First-principles data

rearranged F-containing amorphous HfO2 after adsorption of 5.0 HF/nm², periodic surface cell, 1.20 nm² in area
functional: r2SCAN+rVV10
remark: a rebuilt layer, which a real surface needn't reach; from a provisional projection; one patch of a glass that a learned potential made
mean ICOHP of the intact back bonds to F, O after the modification (surface Hf bonded to 1 F of the added atoms): -4.27 eV